Simulation summary

## nickel(II) molybdate (Cmcm), at 600 K
r2SCAN+U results
phonon frequency below which 50% of the heat is carried for a grain size of 100 nm: 84 1/cm
phonon frequency below which 90% of the heat is carried for a grain size of 100 nm: 248 1/cm

## MnV2TeO7 (P-1), at 600 K
r2SCAN+U results
phonon frequency below which 50% of the heat is carried for a grain size of 100 nm: 53 1/cm
phonon frequency below which 90% of the heat is carried for a grain size of 100 nm: 212 1/cm

## CaZnSiO4·H2O (Cc), at 300 K
DFT-r2SCAN results
phonon frequency below which 50% of the heat is carried for a grain size of 100 nm: 74 1/cm
phonon frequency below which 90% of the heat is carried for a grain size of 100 nm: 178 1/cm

## RuSbAs (Pmn21), at 600 K
DFT-r2SCAN results
phonon frequency below which 50% of the heat is carried for a grain size of 100 nm: 105 1/cm
phonon frequency below which 90% of the heat is carried for a grain size of 100 nm: 186 1/cm

## CaAu2O4 (I41/a), at 300 K
DFT-r2SCAN results
phonon frequency below which 50% of the heat is carried for a grain size of 100 nm: 71 1/cm
phonon frequency below which 90% of the heat is carried for a grain size of 100 nm: 180 1/cm

## CdZnS2 (Cm), at 300 K
DFT-r2SCAN results
phonon frequency below which 50% of the heat is carried for a grain size of 100 nm: 52 1/cm
phonon frequency below which 90% of the heat is carried for a grain size of 100 nm: 121 1/cm

## Lu6RuO12 (R-3), at 600 K
DFT-r2SCAN results
phonon frequency below which 50% of the heat is carried for a grain size of 100 nm: 54 1/cm
phonon frequency below which 90% of the heat is carried for a grain size of 100 nm: 374 1/cm

## cristobalite-like boron orthophosphate, at 600 K
DFT-r2SCAN results
phonon frequency below which 50% of the heat is carried for a grain size of 100 nm: 169 1/cm
phonon frequency below which 90% of the heat is carried for a grain size of 100 nm: 379 1/cm

## SrZnB2O5 (C2), at 300 K
DFT-r2SCAN results
phonon frequency below which 50% of the heat is carried for a grain size of 100 nm: 57 1/cm
phonon frequency below which 90% of the heat is carried for a grain size of 100 nm: 152 1/cm

## MnTe2S6 (C2/m), at 600 K
r2SCAN+rVV10 results
phonon frequency below which 50% of the heat is carried for a grain size of 100 nm: 56 1/cm
phonon frequency below which 90% of the heat is carried for a grain size of 100 nm: 133 1/cm

## chalcopyrite zinc germanium dinitride, at 600 K
DFT-r2SCAN results
phonon frequency below which 50% of the heat is carried for a grain size of 100 nm: 108 1/cm
phonon frequency below which 90% of the heat is carried for a grain size of 100 nm: 229 1/cm

## skutterudite CoAs3 (Im-3), at 300 K
DFT-r2SCAN results
phonon frequency below which 50% of the heat is carried for a grain size of 100 nm: 95 1/cm
phonon frequency below which 90% of the heat is carried for a grain size of 100 nm: 223 1/cm